With r²SCAN, we obtain for an O atom (bonded to 1 In, 1 Ga and 1 Zn; 4.00 Å from the defect) at an O vacancy (charge 0; the missing O was bonded to 2 In, 1 Ga and 1 Zn; nearest metals In at 1.8 Å, Zn at 1.9 Å, Ga at 2.2 Å, In at 2.7 Å and Zn at 3.2 Å) in InGaZnO4 with an amorphous structure (remark: such values missed their lab check; a learned potential made the glass) a ¹⁷O quadrupolar coupling constant C_Q of 4.28 MHz and an asymmetry parameter of the nuclear quadrupole interaction of 0.76. Calculations on an O atom (bonded to 3 In and 1 Zn; 3.62 Å from the defect) at an O vacancy holding one H (charge -1; as H on metal; the missing O was bonded to 3 In; nearest metals In at 1.5 Å, In at 2.1 Å, In at 2.4 Å, Zn at 2.4 Å and In at 3.6 Å) in amorphous indium-zinc oxide (2:1 In:Zn) with LAK on r2SCAN geometries (remark: such values missed their lab check; a learned potential made the glass; it may ionize in a larger cell; metals trap two of the electrons, and in HSE06 such forms are almost never as stable as charge +1; includes a lasting rearrangement of the glass) yield a ¹⁷O quadrupolar coupling constant C_Q of 2.72 MHz.